1. ZnSc4Ga2SnS12 (P21): the study of doping limits (r²SCAN, against HSE06's band edges) p-type doping limit above the valence-band top 1.33 eV, n-type doping limit below the conduction-band bottom 1.11 eV, lower doping limit 1.11 eV
2. SrBiSbO6 (P312): the study of doping limits (r²SCAN, against HSE06's band edges) p-type doping limit above the valence-band top 1.68 eV, n-type doping limit below the conduction-band bottom -0.85 eV
3. K4Mg3ZnP4 (P-42m, no. 111): the study of doping limits (r²SCAN, against HSE06's band edges) p-type doping limit above the valence-band top -0.21 eV, n-type doping limit below the conduction-band bottom 0.14 eV, higher doping limit 0.14 eV
4. Zn4O(BO3)2 (F4132, no. 210): the study of doping limits (r²SCAN, against HSE06's band edges) p-type doping limit above the valence-band top 1.64 eV, n-type doping limit below the conduction-band bottom -0.51 eV